We ran ωB97M-V without VV10//ωB97X-D3(BJ) on gaseous IrI (name: iridium monoiodide) (remark: not checked against measurements) and found that its mean static electronic polarisability is 11.4 Å³.

When the aqueous conversion of [Ru(OH)4(H2O)2]⁻ (octahedral, doublet) to [Ru(OH)4]⁻ (square planar, quartet) (balanced by liquid water) is calculated with PBE0-D3(BJ)/SMD//B3LYP-D4 with no outer waters (remark: not checked against measurements), the Gibbs energy change under standard-state conditions at 25 °C is -31.8 kJ mol⁻¹.

When gaseous SnF4(CO) (name: carbonyltetrafluorotin) is calculated with ωB97M-V//ωB97X-D3(BJ), the F 2p component of the MO emptied upon vertical ionization is 65 %, the C 2s component of the MO emptied upon vertical ionization is 20 %, the C 2p component of the MO emptied upon vertical ionization is 10 % and the r.m.s. radius of the orbital that loses an electron on vertical ionisation is 2.0 Å.

When the removal of one surface atom as SiF(g) on Si(110), with one H on each top Si atom, after replacing 4.8 H per nm² by F (1.25 nm² cell) is calculated with rev-vdW-DF2//r²SCAN+rVV10 (remark: not checked against measurements; an upper bound), the removal energy at the easiest site found, with any ligands taken from the surface is 5.10 eV.

We ran r²SCAN on cobalt hopping between interstitial positions in IGZO (InGaZnO$_4$) (P2/m) (with its cations ordered, path: the lowest for long-range travel along one line, charge +2) (remark: a rival form or path lies close; the supercell may bias an open shell's anisotropy; not checked against measurements) and found that its minimum eigenvalue of ΔP$_{ij}$ = P$_{ij}$(saddle) − ⟨P$_{ij}$(ground state)⟩, averaged over orientations, P being the elastic dipole tensor (positive for expansion) is -5.2 eV, its intermediate principal value of the saddle-point elastic dipole tensor relative to the orientation-averaged ground state (positive = expansive) is -0.7 eV and its ΔP$_{max}$, largest principal elastic dipole of the transition state after subtracting the orientation-averaged ground-state dipole (positive for dilatation of the crystal) is 4.8 eV.

We ran scalar-relativistic MP2 on the Ne + Zr system (two neutral atoms in free space) (lowest electronic state found, head-on collision, by centre-of-mass energy) (remark: not checked against measurements; less sure, as one determinant describes the pair poorly) and found that its minimum approach distance at an energy of 100 eV is 0.905 Å.

We ran optB88-vdW//rev-vdW-DF2 on the reaction cyclo[CH2CH2CH2CHCH]* → cyclo[CH2CH2CHCHCH]* + H* on Si-terminated PtSi(011) (axes b < a < c) (remark: not checked against measurements) and found that its ΔE of reaction with adsorbates at infinite separation is 0.01 eV.

When the reaction HfCl4 → HfCl3* + Cl* on amorphous Al2O3 with 7.2 F per nm² (1.11 nm² cell, gas at 10 Pa) is calculated with transition-state theory on optB88-vdW//r²SCAN+rVV10 (remark: r2SCAN+rVV10 missed its lab check on sticking probabilities; an unconfirmed saddle; one patch of a glass that a learned potential made; the slab has a lower form; with estimated vibrations), the log10(k$_{rev}$/s⁻¹) at 250 °C is 8.0.

We ran HSE06 ΔSCF on r²SCAN+rVV10 geometries on a C atom (in C8H21HfO4; bonded to 3 H and C; C-C 1.51 Å; one of 2 alike) of reacted Hf(OEt)4 (turned into C8H21HfO4 (with H from the slab, on O)) on α-cristobalite SiO$_2$(101) surface with 4.9 single silanol groups per nm² (coverage 0.61 per nm²) (remark: not checked against measurements; other products may be lower) and found that its core-level C 1s binding-energy shift (relative to C bonded to 3 H and C in gaseous Hf(OEt)4) is -0.01 eV.

When GaAs (F-43m) with O on 3.12% of the As sites (6.9×10²⁰ cm⁻³) (periodic array of neutral dopants, at the undoped r2SCAN lattice, site symmetry -43m) is calculated with r²SCAN (remark: not checked against measurements), the mean O nearest-neighbour bond length is 2.169 Å, the O off-center displacement is 0.00 Å and the mean NN distance d$_{NN}$ of the replaced atom (undoped host) is 2.454 Å.

We ran r²SCAN on the (10-13)[1-210] symmetric tilt grain boundary in hcp Zr (remark: r2SCAN puts another bulk phase lower) and found that its distance from the centre of the largest interstitial void to the nearest atomic nucleus is 2.25 Å.

When C on Si's site next to P on Si's site in beta-Si3N4 (P63/m) (charge -3, C1 symmetry, local vibrational mode: the highest of 5 found about its light atoms, mainly a stretch of N-P) is calculated with PBEsol at r²SCAN's lattice (remark: the defect has a further local mode, which wasn't calculated; further local modes may be missing), the harmonic frequency is 1365 cm-1.